Calculated properties

Calculations on the (11-20) surface of BaPt3 (space group R-3m) (6.8 Å film) with optPBE-vdW (remark: doubtful: it includes the strain energy of another functional's geometry) yield a surface energy σ of 1.28 J m⁻².

With MACE-MPA-0 (machine-learned potential), we obtain for a tetragonal YMn₂GeSi(100) slab (space group I4mm) (5.8 Å thick layer) a surface energy σ of 1.68 J m⁻².

Calculations on the (110) surface of Pd8ZnIn2 (space group C2/m) (11.7 Å film) with r²SCAN+SOC (remark: doubtful: it includes the strain energy of another functional's geometry) yield a surface energy σ of 1.56 J m⁻².

Calculations on LaPtGe<sub>2</sub>(001) (space group Cmcm) (d<sub>slab</sub> = 4.4 Å) with hybrid DFT (HSE06) (remark: doubtful: it includes the strain energy of another functional's geometry) yield a surface energy σ of 1.14 J m⁻².

Calculations on Ta<sub>2</sub>Co<sub>2</sub>Al(100) (space group P4/mbm) (d<sub>slab</sub> = 10.2 Å) with DFT (r2SCAN) yield a surface energy σ of 2.83 J m⁻².

With PET-MAD-S 1.6 (machine-learned potential), we obtain for IrB(010) (space group Pnma) (d<sub>slab</sub> = 5.7 Å) a surface energy σ of 2.49 J m⁻².

Calculations on the (10-11) surface of HoOF (space group R-3m) (6.4 Å film) with MACE-MPA-0+D3(BJ) (machine-learned potential) yield a surface energy σ of 0.98 J m⁻².

With r²SCAN+SOC, we obtain for In<sub>2</sub>Ga<sub>3</sub>P<sub>5</sub>(100) (space group I-4m2) (d<sub>slab</sub> = 7.9 Å) (remark: doubtful: it includes the strain energy of another functional's geometry) a surface energy σ of 0.79 J m⁻².

With DFT (PBEsol), we obtain for NaVF<sub>4</sub>(001) (space group P2<sub>1</sub>/c) (d<sub>slab</sub> = 11.0 Å) a surface energy σ of 0.50 J m⁻².

With DFT (LDA), we obtain for thortveitite-type Sc<sub>2</sub>Ge<sub>2</sub>O<sub>7</sub>(110) (d<sub>slab</sub> = 15.4 Å) (remark: doubtful: it includes the strain energy of another functional's geometry) a surface energy σ of 1.14 J m⁻².

With SevenNet-0 (machine-learned potential), we obtain for the (10-11) surface of MgNi4P2 (space group R-3m) (9.7 Å film) a surface energy σ of 1.34 J m⁻².

With hybrid DFT (HSE06), we obtain for MgCd<sub>2</sub>Se<sub>3</sub>(010) (space group Imm2) (d<sub>slab</sub> = 19.2 Å) a surface energy σ of 0.33 J m⁻².

Calculations on Ti<sub>4</sub>CuSi<sub>4</sub>(010) (space group C2/m) (d<sub>slab</sub> = 3.6 Å) with DFT (PBEsol) yield a surface energy σ of 2.49 J m⁻².

Calculations on PdNi<sub>2</sub>B(001) (space group Cmcm) (d<sub>slab</sub> = 13.3 Å) with hybrid DFT (HSE06) (remark: doubtful: it includes the strain energy of another functional's geometry) yield a surface energy σ of 1.92 J m⁻².

Calculations on CaScHf<sub>2</sub>N<sub>4</sub>(110) (space group Imma) (d<sub>slab</sub> = 9.1 Å) with PET-MAD-S 1.6 (machine-learned potential) yield a surface energy σ of 1.26 J m⁻².

With DFT (PBEsol), we obtain for TaW<sub>4</sub>Ir<sub>5</sub>(110) (space group P4/mmm) (d<sub>slab</sub> = 5.9 Å) a surface energy σ of 3.73 J m⁻².

With HSE12s, we obtain for Sr<sub>3</sub>InAlSi<sub>2</sub>(010) (space group Imm2) (d<sub>slab</sub> = 9.5 Å) (remark: doubtful: it includes the strain energy of another functional's geometry) a surface energy σ of 0.80 J m⁻².

Calculations on CaAl<sub>2</sub>O<sub>4</sub>(010) (space group P2<sub>1</sub>/m) (d<sub>slab</sub> = 7.5 Å) with DFT (r2SCAN) yield a surface energy σ of 1.10 J m⁻².

With DFT (PBEsol), we obtain for the (100) surface of In4AlP2Sb3 (space group C2) (9.7 Å film) a surface energy σ of 0.65 J m⁻².

With DFT (r2SCAN), we obtain for LaRuAsO(100) (space group P4/nmm) (d<sub>slab</sub> = 6.1 Å) a surface energy σ of 1.49 J m⁻².

With DFT (PBEsol), we obtain for W<sub>2</sub>Fe<sub>3</sub>Si(10-10) (space group P6<sub>3</sub>/mmc) (d<sub>slab</sub> = 12.2 Å) a surface energy σ of 3.57 J m⁻².

Calculations on MgAgF<sub>4</sub>(001) (space group P2<sub>1</sub>/c) (d<sub>slab</sub> = 8.1 Å) with HSE12 (remark: doubtful: it includes the strain energy of another functional's geometry) yield a surface energy σ of 0.45 J m⁻².

Calculations on SrNi<sub>2</sub>In<sub>2</sub>(001) (space group C2/m) (d<sub>slab</sub> = 9.6 Å) with HISS (remark: doubtful: it includes the strain energy of another functional's geometry) yield a surface energy σ of 1.04 J m⁻².

Calculations on LaYInGa(110) (space group F-43m) (d<sub>slab</sub> = 5.3 Å) with DFT (PBEsol) yield a surface energy σ of 0.96 J m⁻².

Calculations on Ta<sub>3</sub>W<sub>2</sub>C<sub>5</sub>(010) (space group Immm) (d<sub>slab</sub> = 8.8 Å) with rev-vdW-DF2 (remark: doubtful: it includes the strain energy of another functional's geometry) yield a surface energy σ of 1.79 J m⁻².

With BEEF-vdW, we obtain for Co<sub>6</sub>Al<sub>5</sub>Ge(010) (space group Cmmm) (d<sub>slab</sub> = 6.0 Å) (remark: doubtful: it includes the strain energy of another functional's geometry) a surface energy σ of 2.08 J m⁻².

Calculations on TaNb<sub>3</sub>Ru<sub>4</sub>(110) (space group P4/mmm) (d<sub>slab</sub> = 8.6 Å) with HSE12s (remark: doubtful: it includes the strain energy of another functional's geometry) yield a surface energy σ of 2.62 J m⁻².

Calculations on the (100) surface plane of orthorhombic rubidium lithium fluoride (RbLi₂F₃) (space group Immm) (9.6 Å thick layer) with hybrid DFT (HSE06) yield a surface energy σ of 0.38 J m⁻².

With DFT (PBEsol), we obtain for In<sub>2</sub>STe<sub>2</sub>(100) (space group Imm2) (d<sub>slab</sub> = 4.4 Å) a surface energy σ of 0.30 J m⁻².

Calculations on AuCu3-type TmPt<sub>3</sub>(111) (d<sub>slab</sub> = 4.7 Å) with DFT (PBEsol) yield a surface energy σ of 1.62 J m⁻².

Calculations on Ta<sub>3</sub>Ni<sub>2</sub>(110) (space group I4/mmm) (d<sub>slab</sub> = 8.9 Å) with SevenNet-0 (machine-learned potential) yield a surface energy σ of 2.10 J m⁻².

With DFT (r2SCAN), we obtain for NaH(001) (space group Fm-3m) (d<sub>slab</sub> = 9.6 Å) a surface energy σ of 0.26 J m⁻².